First-principles data

compound & symmetry & system & method & remark & result & observed \\
\hline
CdCa$_{2}$SeO$_{6}$ & R$\bar{3}$ & - & SCAN+rVV10 & - & formation energy -2.03 eV/atom & - \\
V$_{2}$BiLuO$_{8}$ & I$\bar{4}$m2 & - & r²SCAN & - & bulk modulus K 137 GPa & - \\
zinc telluride & P6$_{4}$22 & under uniaxial strain of -2.4% in the [1$\bar{1}$00] direction, other dimensions fixed & evGW0@r²SCAN & - & calculated min. direct gap 1.716 eV & unstrained ZnTe (cubic, F-43m): band gap = 2.25 eV (300 K) \\
BaCa & R-3m & - & r²SCAN+D3(BJ) & - & electronic DOS in a window of about ±0.2 eV centered on the Fermi energy 1.293 states/eV per atom; average v$_{F}$ 2.825 10⁵ m/s & - \\
MgLiN$_{3}$O$_{6}$ & R3m & - & HSE & - & calculated band-gap energy 4.21 eV & - \\
TlCs$_{2}$Cl$_{3}$ & Immm & - & AK13 & doubtful & CBM effective mass 1.03 m_0 & - \\
Rb2LaBiTe4 & P2/m & - & GGA-PBEsol & doubtful & CBM effective mass 0.23 m_0 & - \\
Al$_{2}$GaInP$_{4}$ & R3m & - & GGA-PBEsol & - & lowest Γ-point phonon frequency excluding acoustic modes (imaginary reported as negative) 56.11 cm⁻¹; lattice thermal conductivity (κ$_{xx}$ + κ$_{yy}$ + κ$_{zz}$)/3 at 300 K 26.90 W/mK; 300 K lattice thermal conductivity (LTC) transverse to the c axis 33.65 W/mK; average lattice thermal conductivity of the isotopically pure crystal at 300 K 27.17 W/mK & - \\
SrSc2TiO6 & P-3m1 & on the lattice of SrSc2HfO6 & HSE & - & calculated band-gap energy 3.15 eV & - \\
Ga$_{2}$AgTi & P4/mmm & - & MACE-MPA-0 (machine-learned potential) & - & V/N 16.2 A^3/atom & - \\
Bi$_{2}$Mg$_{4}$O & I4/mmm & - & r²SCAN & - & formation energy -0.97 eV/atom & - \\
Zn$_{4}$MgSSe$_{4}$ & I$\bar{4}$m2 & uniaxial [001] strain of -1% & SevenNet-l3i5 (machine-learned potential) & without LO-TO splitting & highest optical phonon frequency at Γ 316 cm⁻¹ & - \\